First-principles data

the Li-Mg compound LiMg2 [P-3m1, no. 164] was studied in PET-OMAD-S (machine-learned potential), where its mean atomic volume equals 21.6 A^3/atom.
Within PBEsol, the La-Zn compound LaZn2 [Imma, no. 74] is found to have an electronic density of states near the Fermi level (within about 0.2 eV) of 0.803 states/eV per atom.
An atomically thin sheet of MoAsF [R3m, no. 160] (2-layer slab) was studied in PET-MAD-S 1.6+D3(BJ) (machine-learned potential), where its cleavage energy equals 0.57 J m-2.
Within r2SCAN, the zinc cadmium sulfide Zn2CdS3 [Cmc2_1, no. 36] is found to have a mean atomic volume of 21.3 A^3/atom.
Within PBE+U, Sr2SbVO6 [Fm-3m] (remark: doubtful) is found to have an electronic density of states near the Fermi level (within about 0.4 eV) of 0.314 states/eV per atom and a spin polarization around the Fermi energy of 100 %.
GeO2 [I41/amd] was studied in r²SCAN+rVV10, where its computed Eg equals 3.68 eV. Experimentally, GeO2 (rutile, P42/mnm) has a band gap of 4.68 eV.
Within PBEsol, the (11-20) surface of InBPAs [P3m1] (5.6 Å film) is found to have a mean nearest-neighbor separation of 2.103 angstrom, a film thickness (nucleus to nucleus) of 4.294 angstrom and a smallest interatomic separation of 1.882 angstrom.
A neutral Ni vacancy in CoNiSi4 [P4/mmm] (24-atom cell) was studied in RPBE, where its electronic density of states near the Fermi level (within about 0.4 eV) equals 0.240 states/eV per atom.